Computed values

At the r²SCAN level, rhombohedral W4Ti12Sc2B4C17 in No. 166 shows a density of 6.95 g/cc, an E_coh of 7.09 eV per atom and a density of states at the Fermi energy of 0.222 per eV per atom.